ZnAu2Sr [R-3m, No. 166]
functional: DFT-r2SCAN
Sr 4d projected DOS at the Fermi level (states/eV per Sr atom): 0.39
Au 5d projected DOS at the Fermi level (states/eV per Au atom): 0.046
Zn 3d projected DOS at the Fermi level (states/eV per Zn atom): 0.005

Cu2CdSe2O6Cl2 [C2/c, No. 15]
functional: r2SCAN+U
magnetic moment per atom: 0.00 Bohr magnetons per atom